DFT results

| Formula | Space group | Case | Method | net μ_spin per cell [μB] | Largest atomic spin magnetic moment [μB] |
|---|---|---|---|---|---|
| LuSc2F9 | #65 | neutral Lu self-interstitial, 24-atom cell | r²SCAN | 1 | 0.211 |